[r2SCAN on r2SCAN+rVV10 geometries] hydroxylated monoclinic HfO2(001) surface (7.6 bridging OH/nm²), B atom (bonded to 3 F, and to O of the surface) of intact adsorbed BF3, at a coverage of 0.95/nm²: ground-state Bader charge of B = 2.45 e, QTAIM charge of B in the presence of the core hole, including the hole's charge = 2.28 e, extra electrons in the adsorbate's Bader volumes with the core hole relative to the ground state (overestimate of charge transfer) = 0.48